{"compound": "BaTe3", "space_group": "P-421m", "system": "Se on Te's site, site 4e at 0.2 0.7 0.5, in the growth that favours it most", "method": "r2SCAN+rVV10 with HSE06 band edges", "ΔHf (EF = E_VBM + Eg/2) [eV]": 0.16}
{"compound": "Nb3SI6Br", "space_group": "P3m1", "method": "r2SCAN+rVV10", "basal spacing of the crystal [Å]": 6.79, "nearest atom-pair distance across the interlayer gap [Å]": 3.92}
{"compound": "Cu2SiS3", "space_group": "Cmc21", "system": "S(i), at the chemical potential limit most favorable to the defect", "method": "r2SCAN with HSE06 band edges", "remark": "further charges may be stable", "ΔHf (EF = E_VBM + Eg/2) [eV]": 2.97}
{"compound": "Y2ZnSe4", "space_group": "Fd-3m", "system": "self-trapped electron", "method": "r2SCAN+rVV10", "remark": "no self-trapped carrier was found", "self-trapping energy EST [eV]": 0.00}